Crystal	Symmetry	Case	Theory	Remark	Residual resistivity of one spin channel alone (spin parallel to the starting moments) [μΩ cm]	Residual resistivity of one spin channel alone (spin antiparallel to the starting moments) [μΩ cm]
amorphous Co50Mo50 (a-Co50Mo50)	-	melt-quench structure, spins initialised parallel, frozen ions	PBEsol + Kubo-Greenwood	this method missed its lab check on glasses; a learned potential made the glass	220	220
amorphous Ni72Al18O10	-	melt-quenched, begun with parallel moments, atoms at rest	r²SCAN + Kubo-Greenwood on PBEsol geometries	the same calculation in PBEsol missed its lab check on glasses; its elements have begun to separate, so it may depend on the cell's size; this functional tends to overestimate metals' moments; a learned potential made the glass	150	260
CoSi	P2_13	N atoms dispersed at random in the lattice interstices, 3.1 for every 100 sites of the host lattice, starting from ferromagnetic order, stationary atoms, mean over transport directions	LDA + Kubo-Greenwood on PBEsol geometries	not checked against measurements; unreliable and perhaps mostly an artifact, as the method gives even the perfect crystal a sizable resistivity; the host has few or slow carriers, so it may be off severalfold	760	760